Calculated properties

## La5O2NS4 in C2/m, #12, F_O, most favourable growth environment for this defect, position 4i, (x, y, z) = (0.5, 0, 0.09)
r2SCAN with HSE06 band edges results
remark: further charges may be stable
formation energy with Fermi level in mid gap: -0.75 eV

## 2H-MoS2 in P63/mmc, F on S's site next to Se on S's site
HSE06 results
net spin moment (charge +1): 0 μB

## BiSbAs in C2/m, #12
r2SCAN+rVV10 results
states at Fermi level with spin-orbit coupling: 0.08 per eV per atom

## monoclinic HfO2 in P21/c, Ca on Hf's site next to Zr on Hf's site
r2SCAN results
remark: the host may rearrange around Ca_Hf–Zr_Hf(0)
metastable transition level above valence band (0/-1): 0.54 eV

## K2CrO4 in Pnma
r2SCAN results
energy of formation: -2.1 eV per atom
measured: formation enthalpy -1382.8 kJ/mol (298 K)

## BaAuSn3 intermetallic in I4mm, #107, V_Ba^×, Ba-rich chemical potentials
r2SCAN results
defect formation energy: 3.0 eV

## Ba2MgSi2O7 in P-421m, (001) surface, ending in 2 Ba over 2 O
r2SCAN results
surface energy: 1.0 J/m²

## samarium cobalt scandium oxide Sm2CoScO6 in P21/c, #14, Sc_Co, under the most favorable growth conditions for the defect
r2SCAN with HSE06 band edges results
formation energy with Fermi level in mid gap: 0.42 eV